Crystal; Symmetry; Theory; Volume per atom [Å³/atom]
ordered Cd₀.₅Zn₀.₅Bi₂; F222; PET-OMat-S (machine-learned potential); 33.9